## GaAl7N8 (P3m1), -1.5% biaxial strain in the (0001) plane
GGA-PBE results
directional harmonic mean hole mass ⟨1/mh*⟩⁻¹: 0.753 m₀
E_strain: 7.084 meV/atom
avg. in-plane stress (+ = tension): -7.068 GPa

## In3AlO6 (R3)
DFT-LDA results
directional harmonic mean hole mass ⟨1/mh*⟩⁻¹: 2.409 m₀

## ordered SnS0.5Se1.5 (P2/m, No. 10), +2.4% (001) biaxial strain
r2SCAN+rVV10 results
directional harmonic mean hole mass ⟨1/mh*⟩⁻¹: 0.498 m₀

## 15R-SiC
GGA-PBEsol results
directional harmonic mean hole mass ⟨1/mh*⟩⁻¹: 0.618 m₀
experimental value: SiC (4H, P63mc): hole mass 1 m_e (density-of-states)

## CdZnGe2O6 (R3, No. 146)
GGA-PBEsol results
remark: doubtful
directional harmonic mean hole mass ⟨1/mh*⟩⁻¹: 2.395 m₀

## InGa3Se3S (P3m1), +2% biaxial strain in the (0001) plane, other dimensions held
rev-vdW-DF2 results
remark: doubtful: the gap is so narrow that the bands may be inverted
directional harmonic mean hole mass ⟨1/mh*⟩⁻¹: 0.206 m₀

## Mg2BVO6 (R3, No. 146), -3% [11-20] uniaxial strain
GGA-PBEsol results
directional harmonic mean hole mass ⟨1/mh*⟩⁻¹: 2.083 m₀
E_strain: 6.955 meV/atom
applied uniaxial stress (σ > 0 for tension): -7.718 GPa

## cubic K2SnBr6, -1.6% (001) biaxial strain
r²SCAN results
remark: doubtful
directional harmonic mean hole mass ⟨1/mh*⟩⁻¹: 1.050 m₀

## Pb2HfTiO6 (P4mm, No. 99)
PBE+U results
directional harmonic mean hole mass ⟨1/mh*⟩⁻¹: 0.578 m₀
relative total energy (P4/mmm phase taken as zero): -25.87 meV/atom

## ZnAl2SnN4 (Pm)
GGA-PBE results
directional harmonic mean hole mass ⟨1/mh*⟩⁻¹: 0.510 m₀

## YLuSi2O7 (C2, No. 5)
GGA-PBEsol results
directional harmonic mean hole mass ⟨1/mh*⟩⁻¹: 2.572 m₀

## LaScAl2O6 (P-3m1, No. 164), -0.5% (10-10) biaxial strain
r²SCAN results
directional harmonic mean hole mass ⟨1/mh*⟩⁻¹: 1.766 m₀
E_strain: 0.426 meV/atom
avg. in-plane stress (+ = tension): -1.159 GPa

## ordered Na0.5Li0.5S (P-3m1, No. 164)
GGA-PBE results
directional harmonic mean hole mass ⟨1/mh*⟩⁻¹: 1.485 m₀

## Pb4SSe2Te (R3m), -0.5% biaxial strain in the (0001) plane
GGA-PBE results
directional harmonic mean hole mass ⟨1/mh*⟩⁻¹: 0.137 m₀
E_strain: 0.343 meV/atom
avg. in-plane stress (+ = tension): -0.346 GPa

## YScAl2O6 (P2_1/c, No. 14)
r²SCAN results
directional harmonic mean hole mass ⟨1/mh*⟩⁻¹: 1.223 m₀

## Na3PaF8 (I4/mmm, No. 139), +2.4% [001] uniaxial strain
r2SCAN+rVV10 results
remark: doubtful
directional harmonic mean hole mass ⟨1/mh*⟩⁻¹: 2.833 m₀